[r²SCAN] amorphous multicomponent oxide with In, Ga and Zn cations in a mole ratio of 3:2:1, O atom (bonded to 2 In and 2 Ga; 3.71 Å from the defect) at an O vacancy (charge +2; the missing O was bonded to 2 In, 1 Ga and 1 Zn; nearest metals In at 2.4 Å, In at 2.5 Å, Ga at 2.6 Å, Zn at 2.9 Å and Zn at 3.0 Å) (remark: not checked against measurements; a learned potential made the glass; without the cell's charged background, about 0.2 eV higher per unit of positive charge; with the core hole its sign may differ): initial-state O 1s binding-energy shift (relative to its element's mean in the defect-free film) = 0.26 eV, initial-state O 1s binding-energy shift (relative to the same atom without the defect) = 0.11 eV
[r²SCAN with half a core hole] amorphous multicomponent oxide with In, Ga and Zn cations in a mole ratio of 2:1:1, O atom (of a hydroxyl; neighbours Ga at 1.87 Å (which has 4 O), In at 2.17 Å (6 O); H at 0.983 Å; 0.98 Å from the defect) at interstitial H (charge +1; as a hydroxyl; nearest metals Ga at 2.3 Å, In at 2.6 Å, In at 2.8 Å, Ga at 3.1 Å and In at 3.2 Å), 1 eV broadening, energy scale calibrated to ZnO's measured peak (remark: such values missed their lab check; a learned potential made the glass; includes a lasting rearrangement of the glass): onset of the O K-edge absorption (where the cross-section reaches 0.25 Mb) = 534.09 eV, centroid of the O K-edge absorption (over 528 to 548 eV) = 540.21 eV, peak energy of the O K-edge absorption (1st of 2 peaks) = 539.0 eV, peak energy of the O K-edge absorption (2nd of 2 peaks) = 540.9 eV
[PBEsol ΔSCF on HSE06 geometries] HfO2/SiO2/Si0.75Ge0.25(001) (channel strained to Si), Ge atom (bonded to 3 Si at 2.38 to 2.48 Å; 2.2 Å from the defect's centre; 3.2 Å into the Si0.75Ge0.25 from the Si0.75Ge0.25/SiO2 interface at the channel's upper face) at a Si vacancy (charge -1; spin moment 1 μB; 1.7 Å into the Si0.75Ge0.25 from the Si0.75Ge0.25/SiO2 interface at the channel's upper face) in a stack (remark: atoms' shifts narrowly missed their lab check; one small model of the interface; the alloy is an ordered stand-in; atoms move off their sites): initial-state part of the Ge 2p shift (relative to the same atom without the defect) = -0.65 eV, final-state (screening) part of the Ge 2p shift (relative to the same atom without the defect) = -0.21 eV
[rev-vdW-DF2] Pd 6-atom cluster on α-cristobalite SiO2(101) with 4.9 F per square nanometre, lowest form found, unreacted with the surface (remark: the same calculation in r2SCAN+rVV10 missed its lab check; includes a change of depth between the clusters): energy to split into adsorbed clusters of 4 and 2 atoms = 3.12 eV
[RPBE//rev-vdW-DF2] reaction AlH2(acac)* → AlH(acac)* + H* on Mo(110), acac: acetylacetonate (remark: this method puts whole depositions too far uphill): reaction energy (each species adsorbed separately) = -0.25 eV
[ωB97M-V/C-PCM//B3LYP-D4] the aqueous cleavage of the Si-Si bond of Si(SiH3)3-SiH3 (a cluster model of silicon) by F⁻ with NH4⁺, 3 further explicit waters, etchant at 1 mol/L, its parts already together, direct path with no adduct (remark: this method missed its lab check; no saddle was found, so a constrained structure stands in for it): Gibbs energy of the first transition state relative to the separated reactants (Si-F forms and Si-Si breaks, 25 °C) = 135.1 kJ/mol
[LAK on r²SCAN geometries] amorphous In-Ga-O with In:Ga = 1:5, O atom (bonded to 3 Ga; 2.87 Å from the defect) at an O vacancy holding one H (charge -1; as H on metal; the missing O was bonded to 1 In and 2 Ga; nearest metals Ga at 1.8 Å, In at 2.1 Å, Ga at 2.1 Å, Ga at 3.4 Å and Ga at 3.6 Å) (remark: such values missed their lab check; a learned potential made the glass; metals trap two of the electrons, and in HSE06 such forms are almost never as stable as charge +1): quadrupole coupling C_Q of ¹⁷O = 5.24 MHz
[r²SCAN ΔSCF] amorphous multicomponent oxide with In, Ga and Zn cations in a mole ratio of 2:1:3, Ga atom (neighbours O at 1.81, 1.86, 1.89 and 1.89 Å; nearest metal Zn at 3.06 Å), defect-free, quenched sample 6 (remark: not checked against measurements; a learned potential made the glass): core-level Ga 2p binding-energy shift (relative to its element's mean in the defect-free film) = 0.33 eV
[HSE06 on r²SCAN+rVV10 geometries] Zn+Zr co-substituted Al0.75Sc0.25N in the zinc blende structure (cation site fractions: Zn 8.33%, Zr 8.33%), stress-free, one quasi-random Al28Sc12Zr4Zn4N48 cell (remark: not checked against measurements): energy relative to the wurtzite phase = 110.0 meV per formula unit
[HSE06] Si monovacancy near the SiO2/Si(001) interface (model 3), 4.9 Å into the Si from interface 1, at a site bonded to 4 Si (remark: one site in one model): net spin moment (charge state +1) = 1 μB, shortest distance across the vacancy, Si-Si (charge state +1) = 2.78 Å, largest Hirshfeld spin of one atom, on Si (charge state +1) = 0.42 μB
[DD-RSH-CAM] 2H-molybdenum diselenide, Au replacing Mo (AuMo) (remark: a charge may not be stable; a further charge may be stable): lowest stable charge = -1 e
[ωB97M-V/SMD//B3LYP-D4] the aqueous cleavage of the Si-Ge bond of SiH2-Ge on an edge of a ten-atom cage cut from silicon and capped with H, as on a (100) face, with Si elsewhere (a cluster model of SiGe) by HF2⁻, 3 further explicit waters, etchant at 1 mol/L, associative path (remark: this method missed its lab check; rough, as its top isn't a saddle; ωB97M-V's barriers for Ge and SiGe are far above those from measured etch rates): Gibbs energy barrier at 25 °C (largest rise from the reactants or any minimum reached first) = 70.1 kJ/mol, log10 of the Eyring rate per bond in s⁻¹ (25 °C, 1 mol/L of etchant) = 0.5, log10 of the second-order Eyring rate constant per bond in L mol⁻¹ s⁻¹ (25 °C, dilute limit) = 0.5